Computed values

With PET-OMat-S (machine-learned potential), we obtain for CuGa3As2Te2 in P-4m2 a bulk modulus B of 53 GPa.